HfSnO4 (I41/a) was studied in r²SCAN, where its highest Γ-point phonon frequency of the simulation cell equals 737.3 cm⁻¹. Within HSE06, Ba2Sr2Ti2Te7Se (P1) is found to have a highest Γ-point phonon frequency of the simulation cell of 342.1 cm⁻¹. Within PBE0, MgHfIrAl (F-43m) is found to have a highest Γ-point phonon frequency of the simulation cell of 372.1 cm⁻¹. Within rVV10, VCrSe4 (P2/m) (remark: doubtful: the cells may be in different spin or electronic states, so their differences needn't come from the stated change) is found to have a highest Γ-point phonon frequency of the simulation cell of 281.4 cm⁻¹ and a maximum site-projected spin moment of 2.369 μ_B. Within r²SCAN, ScInAlGaN4 (Cm) is found to have a highest Γ-point phonon frequency of the simulation cell of 680.8 cm⁻¹. Within r²SCAN, NaLi3Be2Te3S (Cm) is found to have a highest Γ-point phonon frequency of the simulation cell of 545.3 cm⁻¹. Within HISS+SOC, CaHfO3 (Cmcm) is found to have a highest Γ-point phonon frequency of the simulation cell of 766.1 cm⁻¹. orthorhombic ZnGeN2 was studied in GGA-PBEsol, where its highest Γ-point phonon frequency of the simulation cell equals 760.8 cm⁻¹. Al4SeS3Cl4 (P3m1) was studied in r²SCAN+D3(BJ), where its highest Γ-point phonon frequency of the simulation cell equals 581.6 cm⁻¹ and its E_mix (ref. AlSCl and AlSeCl, both P3m1) equals 2.034 meV atom⁻¹. Within GGA-PBEsol, Sr2Tl3GaP4 (Cm) (remark: doubtful: it relaxed to a cell whose proportions differ from the given one's by over 8%) is found to have a highest Γ-point phonon frequency of the simulation cell of 289.9 cm⁻¹ and an E_mix (ref. SrGa2P2 and SrTl2P2, both R-3m) of 10.12 meV atom⁻¹. BaO2 (Cmcm) was studied in r²SCAN, where its highest Γ-point phonon frequency of the simulation cell equals 885.5 cm⁻¹. ordered PbSe0.5S0.5 (P4mm) was studied in r²SCAN+rVV10, where its highest Γ-point phonon frequency of the simulation cell equals 210.0 cm⁻¹. Within HSE06, PbZn3Te2Se2 (Cmm2) is found to have a highest Γ-point phonon frequency of the simulation cell of 202.4 cm⁻¹. Within MACE-MPA-0 (machine-learned potential), NiAl2 (Fm-3m) is found to have a highest Γ-point phonon frequency of the simulation cell of 313.5 cm⁻¹. In2Ga2PSbAsN (Pm) was studied in r²SCAN, where its highest Γ-point phonon frequency of the simulation cell equals 495.5 cm⁻¹ and its E_mix (ref. In2Ga2PSbAs2 and In2Ga2PSbN2, both Pm) equals 42.08 meV atom⁻¹. Within MACE-MPA-0 (machine-learned potential), VRh3 (R-3m) is found to have a highest Γ-point phonon frequency of the simulation cell of 243.0 cm⁻¹. CaSn2Ge2 (C2/m) was studied in PET-MAD-S 1.6 (machine-learned potential) (remark: doubtful: it relaxed to a cell whose proportions differ from the given one's by over 8%), where its highest Γ-point phonon frequency of the simulation cell equals 196.1 cm⁻¹. Within rVV10, HGaO2 (P1) (on the lattice of HFeO2) is found to have a highest Γ-point phonon frequency of the simulation cell of 3123 cm⁻¹. Hf3SiO8 (I-42m) was studied in r²SCAN, where its highest Γ-point phonon frequency of the simulation cell equals 856.5 cm⁻¹. BaPbCu4O6 (C2/m) was studied in HSEsol, where its highest Γ-point phonon frequency of the simulation cell equals 623.2 cm⁻¹. Cu3Au-type PtCu3 was studied in MACE-MPA-0 (machine-learned potential), where its highest Γ-point phonon frequency of the simulation cell equals 228.4 cm⁻¹. ordered Mg0.5Cd0.5B2 (Pmmm) was studied in MACE-MPA-0 (machine-learned potential), where its highest Γ-point phonon frequency of the simulation cell equals 694.2 cm⁻¹. MgIn5O8 (F-43m) was studied in GGA-PBEsol, where its highest Γ-point phonon frequency of the simulation cell equals 518.4 cm⁻¹, its ν_H equals 0.344, its longitudinal acoustic velocity (polycrystalline average) equals 5.667 km/s, its polycrystalline shear wave velocity equals 2.766 km/s and its θ_D from elastic constants equals 388.3 K. Within GGA-PBEsol, antifluorite Li2Te is found to have a highest Γ-point phonon frequency of the simulation cell of 398.5 cm⁻¹.